We ran rev-vdW-DF2//r2SCAN+rVV10 on the reaction [C5H13O2Si]* + Ru(tmm)(CO)3 → [C5H13O2Si]Ru(tmm)(CO)2* + CO (Ru(tmm)(CO)3 = tricarbonyl(trimethylenemethane)ruthenium) at a full inhibitor layer of trimethoxy(propyl)silane (bound by Si(nPr)(OMe)3 + H* → SiC5H13O2* + CH4O; 2.3 per nm²) on hydroxylated monoclinic ZrO2(-111), with 4.5 bridging OH per nm² (1.33 nm² cell) (remark: not checked against measurements; from a constrained structure, not a true saddle) and found that its apparent barrier (transition state vs. separated reactants) is 4.32 eV and its activation barrier from the adsorbed state is 4.71 eV.
We ran optB88-vdW//r2SCAN+rVV10 on the reaction RuCpEt(CO)2 → Ru(C5H5)Et(CO)* + CO (RuCpEt(CO)2 = dicarbonyl(cyclopentadienyl)(ethyl)ruthenium) at a full inhibitor layer of acetic acid (bound by AcOH + OH* → C2H3O2* + H2O; 0.7 per nm²) on methylated amorphous SiO2 (a model of SiOCH), with 2.8 Si-CH3 and 1.4 OH per nm² (1.45 nm² cell) (remark: not checked against measurements; from a constrained structure, not a true saddle; one patch of a glass that a learned potential made; the slab may have a lower form) and found that its apparent barrier (transition state vs. separated reactants) is 1.41 eV, its activation barrier from the adsorbed state is 2.16 eV and its shift of the transition-state energy by the inhibitor, inhibited less uninhibited surface, each at its best site is 0.30 eV.
When the reaction O-H* + MoCl5 → O-MoCl4* + HCl at a full inhibitor layer of butanethiol (bound by BuSH + OH* → C4H9S* + H2O; 5.6 per nm²), less one molecule per cell, on Cu<sub>2</sub>O(100) with 5.6×10¹⁴ cm⁻² bridging OH (copper native oxide model) (in-plane cell area 1.43 nm²) is calculated with optB88-vdW//r2SCAN+rVV10 (remark: not checked against measurements), the apparent barrier (transition state vs. separated reactants) is -0.13 eV, the activation barrier from the adsorbed state is 1.05 eV, the shift of the transition-state energy by the inhibitor, inhibited less uninhibited surface, each at its best site is 1.59 eV, the energy of the adsorbed products relative to the separated reactants is -0.45 eV and the ΔE, separated reactants → separated products is -0.67 eV.
We ran r2SCAN on r2SCAN+rVV10 geometries on the reaction Al-O + H2 → Al-H + H-O of one molecule with one Al-O bond in Al<sub>2</sub>O<sub>3</sub> with an amorphous structure (a single typical 1.79 Å bond between the attacked Al (bound to 5 O) and the leaving O (bound to 3 Al, angles to the bond 121° and 129°)) (remark: barely checked against measurements; a learned potential made the glass; probably about 0.2 eV too low, to judge by coupled cluster on molecules; the search is unsure in glasses with a metal; the attacked bond doesn't fully break; a higher saddle may lie on the way) and found that its TS energy (relative to the isolated molecule and bare glass) is 2.77 eV.
We ran r2SCAN+rVV10 on the reaction RuCp2 → C10H9Ru* + H* (by C-H scission, on the surface's metal atoms; RuCp2 = bis(cyclopentadienyl)ruthenium) at a full inhibitor layer of bis(dimethylamino)dimethylsilane (bound by SiMe2(NMe2)2 → SiC4H12N* + C2H6N*; 1.1 per nm²) on clean (100) surface of TiN (in-plane cell area 1.78 nm²) (remark: not checked against measurements) and found that its apparent barrier (transition state vs. separated reactants) is 1.18 eV, its shift of the transition-state energy by the inhibitor, inhibited less uninhibited surface, each at its best site is 0.44 eV and its energy of the adsorbed products relative to the separated reactants is 0.15 eV.
When the reaction O-H* + Ru(EtCp)2 → O-Ru(EtCp)* + EtCpH (Ru(EtCp)2 = bis(ethylcyclopentadienyl)ruthenium) at a full inhibitor layer of ethanol (bound by EtOH + OH* → C2H5O* + H2O; 5.9 per nm²), less one molecule per cell, on OH-terminated amorphous HfO<sub>2</sub> (6.7 OH nm⁻²) (in-plane cell area 1.19 nm²) is calculated with r2SCAN+rVV10 (remark: not checked against measurements; an unconfirmed saddle; one patch of a glass that a learned potential made), the apparent barrier (transition state vs. separated reactants) is 1.84 eV, the activation barrier from the adsorbed state is 2.74 eV and the shift of the transition-state energy by the inhibitor, inhibited less uninhibited surface, each at its best site is 1.17 eV.
We ran r2SCAN+rVV10 on the reaction Si-N + H2S → Si-SH + H-N of one molecule with one Si-N bond in amorphous Si3N4 (at one 1.81 Å bond picked as typical, with the attacked Si bonded to 4 N, and the leaving N to 3 Si at angles of 114° and 125° to the bond) (remark: barely checked against measurements; a learned potential made the glass; other bonds change too; probably about 0.2 eV too low, to judge by coupled cluster on molecules; the highest of 2 saddles; a higher saddle may lie on the way) and found that its TS energy (relative to the isolated molecule and bare glass) is 4.89 eV.
We ran r2SCAN+rVV10 on the reaction Ta(NMe2)5 → Ta(NMe2)4* + NMe2* (Ta(NMe2)5 = pentakis(dimethylamido)tantalum) at a full inhibitor layer of butanethiol (bound by BuSH → C4H9S* + ½ H2; 6.1 per nm²), less one molecule per cell, on clean Cu(111) surface (in-plane cell area 1.48 nm²) (remark: not checked against measurements; a surface atom is drawn up, over an unknown barrier; an unconfirmed saddle) and found that its apparent barrier (transition state vs. separated reactants) is 2.65 eV, its activation barrier from the adsorbed state is 3.25 eV and its shift of the transition-state energy by the inhibitor, inhibited less uninhibited surface, each at its best site is 2.74 eV.
When the reaction Hf(NMe2)4 → Hf(NMe2)3* + NMe2* (Hf(NMe2)4 = tetrakis(dimethylamido)hafnium) at a full inhibitor layer of butylamine (bound by BuNH2 → C4H10N* + ½ H2; 6.1 per nm²), less one molecule per cell, on clean W(110) surface (in-plane cell area 1.48 nm²) is calculated with r2SCAN+rVV10 (remark: not checked against measurements; from a constrained structure, not a true saddle), the apparent barrier (transition state vs. separated reactants) is 5.71 eV, the activation barrier from the adsorbed state is 6.34 eV and the shift of the transition-state energy by the inhibitor, inhibited less uninhibited surface, each at its best site is 9.29 eV.
When the reaction Hf(NEtMe)4 → C12H31HfN4* + H* (by C-H scission; Hf(NEtMe)4 = tetrakis(ethylmethylamido)hafnium) at a full inhibitor layer of butanethiol (bound by BuSH → C4H9S* + ½ H2; 5.7 per nm²) on clean Ru(0001) surface (in-plane cell area 1.57 nm²) is calculated with optB88-vdW//r2SCAN+rVV10 (remark: not checked against measurements; from a constrained structure, not a true saddle), the apparent barrier (transition state vs. separated reactants) is 5.15 eV, the activation barrier from the adsorbed state is 6.06 eV and the shift of the transition-state energy by the inhibitor, inhibited less uninhibited surface, each at its best site is 7.77 eV.
We ran optB88-vdW//r2SCAN+rVV10 on the reaction [C4H9S]* + Ru(EtCp)2 → EtCp* + [C4H9S]Ru(EtCp) (Ru(EtCp)2 = bis(ethylcyclopentadienyl)ruthenium) at a full inhibitor layer of butanethiol (bound by BuSH + OH* → C4H9S* + H2O; 2.7 per nm²), less one molecule per cell, on OH-terminated amorphous TiO<sub>2</sub> (4.1 OH nm⁻²) (in-plane cell area 1.46 nm²) (remark: not checked against measurements; a higher saddle may lie on the way; from a constrained structure, not a true saddle; one patch of a glass that a learned potential made; the constraint may raise the top; the products lie above the transition state) and found that its apparent barrier (transition state vs. separated reactants) is 0.92 eV.
When the reaction Si-Si + H2 → Si-H + H-Si of one molecule with one Si-Si bond in a-SiC:H with 42 at.% H (modeled as Si<sub>40</sub>C<sub>44</sub>H<sub>60</sub>) (at one 2.4 Å bond picked as typical, with the attacked Si bonded to 3 C and 1 Si, and the leaving Si to 1 H, 1 C and 2 Si at angles of 106°, 107° and 115° to the bond) is calculated with r2SCAN on r2SCAN+rVV10 geometries (remark: barely checked against measurements; the glass is a bond-switching model; other bonds change too; probably about 0.2 eV too low, to judge by coupled cluster on molecules; the highest of 2 saddles; a higher saddle may lie on the way), the TS energy (relative to the isolated molecule and bare glass) is 2.53 eV and the activation energy relative to the molecule's lowest-energy state next to the bond is 2.53 eV.